Crystal  Case  Method  Remark  Arrhenius activation energy of the reaction from the adsorbed state (250 °C) [eV]  Log10 of the rate constant of the reaction from the adsorbed state in s⁻¹ (250 °C)  Log10 of the reverse rate constant in s⁻¹ (250 °C)  Log10 of the reaction probability per collision (250 °C)
amorphous HfO2 with 6.7 OH per nm², carrying the product of Mo(cht)(CO)3 → Mo(cht)(CO)2* + CO  reaction Mo(cht)(CO)2* + H2 → Mo(cht)(CO)2(H2) (which leaves the surface), 1.19 nm² cell, gas at 10 Pa  transition-state theory on rev-vdW-DF2//r²SCAN+rVV10  not checked against measurements; a higher saddle may lie on the way; one patch of a glass that a learned potential made; the precursor's own reaction is doubtful; the reference surface relaxed to a lower form; the surface rearranged as it relaxed  0.75  4.5  6.8  -8.8